Computed values

formula & space group & theory & cell volume per atom [Å³ per atom] \\
\hline
ordered Zr$_{0.5}$Ti$_{0.5}$GeSi & C2 & DFT (PBEsol) & 15.8 \\